Au₁₁Sr₃ (No. 71), (123) surface; r2SCAN meta-GGA; adsorption energy of H by r2SCAN -0.183 eV; adsorption energy of CO by r2SCAN -0.45 eV; adsorption energy of H less that of CO by r2SCAN 0.27 eV
Nb₈Ta₄O₂₈BrF₃ (No. 65); HSE06 hybrid DFT; net magnetic moment 0.0 μB per atom